1. Ag3Cu5 (Cm): EAM (force field) (remark: without LO-TO splitting) ω_max(Γ) 235 cm^-1
2. Mg1 Pb3 S4 (P4/mmm, no. 123), +2% biaxial strain in the (001) plane: SCAN calculated energy gap 0.7 eV
3. Hf2 N2 Se1 (P6_3/mmc, no. 194): DFT-r2SCAN threshold energy for strong absorption (10 per micrometer) 3.101 eV, reflectivity at 589 nm 27.05 %, optical constant n at 589 nm 3.167, 589 nm extinction coefficient 0.001, optical constant n at 193 nm 2.592, 193 nm extinction coefficient 2.039
4. NaInGeS4 (I-4): DFT-r2SCAN E_f -0.8 eV per atom
5. Al3 Mn2 Ni1 (P4/mmm, no. 123): DFT-PBEsol net magnetic moment μ 0.7 μB/atom
6. C14H4S12 (P-1): r2SCAN+D3(BJ) average electron effective mass 2.52 m₀
7. TiMnRhGe (F-43m): DFT-HSE06 Poisson's ratio ν_H in the Hill approximation 0.252, speed of sound (longitudinal, polycrystalline) 6.771 km/s, transverse elastic wave velocity in the polycrystal 3.901 km/s, θ_D^el 548.1 K
8. Al2 As3 In2 P1 (Cmm2, no. 35), -3% biaxial strain in the (001) plane: DFT-HSE06 cell length a 7.979 Å, unit-cell parameter b 8.003 Å, lattice parameter c 6.016 Å, density 4.663 g cm⁻³, avg. NN distance r_NN 2.444 Å, minimum first-shell coordination distance d_min of In 2.540 Å